Computed values

| compound | space group | system | theory | result |
|---|---|---|---|---|
| Ni7Zn3 | No. 12 | - | DFT-PBEsol | density 9.137 g/cm³; mean distance to the nearest neighbour 2.455 Å; lattice constant a 12.73 Å; lattice constant b 3.589 Å; lattice constant c 4.972 Å; β of the conventional cell 103.8 ° |
| YSb2O4Cl | No. 123 | - | DFT-PBEsol | density 5.908 g/cm³; mean distance to the nearest neighbour 2.313 Å; lattice constant a 3.756 Å; lattice constant c 8.603 Å; mean distance from the Y site to its 8 nearest neighbours 2.337 Å |
| TaWPtS6 | No. 8 | - | r2SCAN+D3(BJ) | density 7.283 g/cm³; mean distance to the nearest neighbour 2.389 Å; lattice constant a 11.97 Å; lattice constant b 3.347 Å; lattice constant c 10.22 Å; β of the conventional cell 123.1 ° |
| TaNi2Si2 | No. 139 | - | DFT-r2SCAN | density 9.307 g/cm³; mean distance to the nearest neighbour 2.338 Å; lattice constant a 3.575 Å; lattice constant c 9.895 Å; mean distance from the Ta site to its 16 nearest neighbours 2.914 Å |
| Ta3MoN2 | No. 164 | P-3m1 order with 12% unlike pairs | DFT-r2SCAN | density 14.12 g/cm³; mean distance to the nearest neighbour 2.160 Å; lattice constant a 3.058 Å; lattice constant c 19.36 Å |
| 3R-CaGe2 | R-3m | - | DFT-r2SCAN | density 4.290 g/cm³; mean distance to the nearest neighbour 2.726 Å; lattice constant a 3.974 Å; lattice constant c 15.73 Å; mean distance from the Ge site to its 7 nearest neighbours 2.868 Å |
| PbPtO4 | No. 109 | - | DFT-HSE06 | density 10.56 g/cm³; mean distance to the nearest neighbour 2.011 Å; lattice constant a 6.681 Å; lattice constant c 6.571 Å; mean distance from the Pb site to its 6 nearest neighbours 2.133 Å |
| Nb3Ir4Ge4 | No. 71 | - | DFT-r2SCAN | density 12.68 g/cm³; mean distance to the nearest neighbour 2.494 Å; lattice constant a 3.954 Å; lattice constant b 6.879 Å; lattice constant c 12.89 Å; mean distance from the Ir site to its 10 nearest neighbours 2.719 Å |